DFT results

Formula & Symmetry & System & Theory & High-frequency dielectric constant used as input to AMSET \\
\hline
Pb$_2$SeS & R-3m & temperature: 900, bands: hse06, carriers: electrons, doping: 19 & perturbation theory (r²SCAN) & 15.9 \\
MgTe$_2$ & Pnnm & temperature: 900, bands: hse06, carriers: electrons, doping: 19 & perturbation theory (r²SCAN) & 8.5 \\
Sc$_2$O$_3$ & R-3c & temperature: 900, bands: hse06, carriers: electrons, doping: 19 & perturbation theory (r²SCAN) & 4.4 \\
CdZnSb$_3$As & P4$_1$ & temperature: 600, bands: hse06, carriers: electrons, doping: 19 & perturbation theory (r²SCAN) & 13.0 \\
KTlIn$_2$TeSe$_3$ & P2$_1$ & temperature: 600, bands: hse06, carriers: electrons, doping: 19 & perturbation theory (r²SCAN) & 7.4 \\
CsSnSb & P6$_3$mc & temperature: 600, bands: hse06, carriers: electrons, doping: 19 & perturbation theory (r²SCAN) & 9.9 \\
LaScTe$_3$ & Pnma & temperature: 600, bands: hse06, carriers: electrons, doping: 19 & perturbation theory (r²SCAN) & 10.9 \\
beta-Mg$_3$As$_2$ & P-3m1 & temperature: 900, bands: hse06, carriers: electrons, doping: 19 & perturbation theory (r²SCAN) & 8.9 \\